formula & space group & method & bulk modulus [GPa] \\
\hline
orthorhombic Y$_3$ZnGa$_2$ & Cmcm, no. 63 & r2SCAN & 64 \\